Calculated properties

We ran r2SCAN+rVV10 on the (001) surface of K3TeSeSCl (Pm) (remark: may be polar) and found that its E$_{surf}$ is 0.30 J m-2.
When the GaSbO$_{4}$(11$\bar{1}$) surface (P2$_{1}$/c, monoclinic) is calculated with r2SCAN meta-GGA, the E$_{surf}$ is 1.20 J m-2.
When the La$_{3}$BiSe$_{3}$(310) surface (Pm$\bar{3}$m, cubic) is calculated with r2SCAN+rVV10, the E$_{surf}$ is 0.59 J m-2.
When the TlBi$_{3}$Te$_{2}$I$_{6}$(112) surface (C2, monoclinic) is calculated with r2SCAN+rVV10, the E$_{surf}$ is 0.22 J m-2.
When the ErBiO$_{4}$(010) surface (P2/c, monoclinic) is calculated with r2SCAN meta-GGA, the E$_{surf}$ is 1.10 J m-2.
When the (10-10) surface of VGe2 (P6222) is calculated with r2SCAN meta-GGA, the E$_{surf}$ is 1.33 J m-2.
We ran r2SCAN+rVV10 on the RbAgCdTe$_{2}$(113) surface (Pnma, orthorhombic) and found that its E$_{surf}$ is 0.41 J m-2.
We ran r2SCAN+rVV10 on the Mg$_{3}$As$_{2}$(100) surface (Fdd2, orthorhombic) and found that its E$_{surf}$ is 0.80 J m-2.
We ran r2SCAN meta-GGA on the Ca$_{2}$Mg(CO$_{3}$)$_{3}$(010) surface (Cc, monoclinic) and found that its E$_{surf}$ is 0.71 J m-2.
We ran r2SCAN+rVV10 on the ZrTe(11$\bar{2}$0) surface (P$\bar{6}$m2, hexagonal) and found that its E$_{surf}$ is 1.34 J m-2.
We ran r2SCAN meta-GGA on the Bi$_{2}$Ti$_{2}$O$_{7}$(01$\bar{1}$1) surface (P3$_{1}$, trigonal) and found that its E$_{surf}$ is 0.81 J m-2.
We ran DFT (PBEsol) on the YNiAs(10$\bar{1}$4) surface (P6$_{3}$/mmc, hexagonal) (NSP calculation) and found that its E$_{surf}$ is 1.33 J m-2.